Ge1 Si1 Ti1 [Cmcm]
functional: r2SCAN+rVV10
net moment: 0.00 μB/atom